{"compound": "Rb2UTaO6", "space_group": "Fm-3m", "method": "r2SCAN+U", "atomic volume [A^3/atom]": 15}